{"formula": "aqueous [Ga(C2H8N2)2(H2O)2]³⁺", "case": "octahedral, singlet, ligand bound by 4 amine N; ligand, in any protonation state: ethylenediamine", "xc": "B3LYP-D4/C-PCM with 12 explicit outer waters", "average Ga–N(amine) bond length [angstrom]": 2.084, "⟨r(Ga–OH2)⟩ [angstrom]": 2.040, "number of H-bonds donated to outer-shell waters": 8, "H-bond count with outer waters (solute as acceptor)": 1}